[r2SCAN] Ag2GeSiSr(100) surface (I4mm, #107), 6.6 Å thick: surface energy γ = 1.0 J/m^2
[PBEsol] Ta5Co (C2/m), (100) surface, 19.2 Å film: surface energy γ = 3.2 J/m^2
[r2SCAN] ordered In0.8Ga0.2Te0.6Se0.4(11-20) surface (R-3m, #166), 4.2 Å thick: surface energy γ = 0.1 J/m^2
[SOGGA] Ag2AlY3(110) surface (P4/mmm, #123), 10.1 Å thick (remark: doubtful: it includes the strain energy of another functional's geometry): surface energy γ = 1.2 J/m^2
[MS-PBEl] Mn2NbZr(110) surface (Fm-3m, #225), 6.5 Å thick (remark: doubtful: it includes the strain energy of another functional's geometry): surface energy γ = 2.3 J/m^2
[r2SCAN+rVV10] Ti5Ru4Zn (P4/mmm), (101) surface, 9.0 Å film (remark: doubtful: it includes the strain energy of another functional's geometry): surface energy γ = 3.2 J/m^2
[HISS+SOC] CdSTe2Zn2(100) surface (Imm2, #44), 12.6 Å thick (remark: doubtful: it includes the strain energy of another functional's geometry): surface energy γ = 0.3 J/m^2
[r2SCAN+D3(BJ)] HgZn2S3 (P21), (110) surface, 11.4 Å film: surface energy γ = 0.5 J/m^2
[PBEsol] CoFe2Mn(110) surface (Pmm2, #25), 10.2 Å thick: surface energy γ = 3.0 J/m^2
[r2SCAN] GeTiZr(001) surface (I4/mmm, #139), 14.8 Å thick: surface energy γ = 1.7 J/m^2
[r2SCAN] CoNiPt2(11-20) surface (R-3m, #166), 12.0 Å thick: surface energy γ = 2.2 J/m^2
[PBEsol] Ba3Zn4Ge2 (C2/m), (010) surface, 6.6 Å film: surface energy γ = 0.8 J/m^2
[r2SCAN] AlMg2Pt(0001) surface (P6_3/mmc, #194), 12.9 Å thick: surface energy γ = 0.9 J/m^2
[r2SCAN] AsCoTi(010) surface (Pnma, #62), 7.3 Å thick: surface energy γ = 2.2 J/m^2
[PBEsol] MgCdSSe (P3m1), (11-20) surface, 8.3 Å film: surface energy γ = 0.4 J/m^2
[HSE06] Co6PdNi (P3m1), (11-20) surface, 5.0 Å film (remark: doubtful: it includes the strain energy of another functional's geometry): surface energy γ = 1.5 J/m^2
[r2SCAN] NbO5Ta(010) surface (P2_1/m, #11), 3.8 Å thick: surface energy γ = 0.7 J/m^2
[HSE06] S4SnV(001) surface (P2_1/c, #14), 9.3 Å thick (remark: doubtful: it includes the strain energy of another functional's geometry): surface energy γ = 0.2 J/m^2
[r2SCAN+rVV10] SbSiV(100) surface (P4/nmm, #129), 7.0 Å thick: surface energy γ = 1.7 J/m^2
[PET-OMat-S (machine-learned potential)] ordered Cs0.2Rb0.8I(100) surface (Immm, #71), 7.8 Å thick: surface energy γ = 0.1 J/m^2
[PBEsol] Ag2F5Zn(001) surface (Cmcm, #63), 15.9 Å thick: surface energy γ = 0.2 J/m^2
[CHGNet 0.3.0 (machine-learned potential)] YSeO3F (P21/m), (010) surface, 10.5 Å film: surface energy γ = 0.3 J/m^2
[r2SCAN+D3(BJ)] La4Pt4Sr(100) surface (I4/m, #87), 19.1 Å thick: surface energy γ = 0.9 J/m^2
[MACE-MPA-0 (machine-learned potential)] Hf2Rh4ScZn(10-10) surface (R-3m, #166), 3.9 Å thick: surface energy γ = 1.8 J/m^2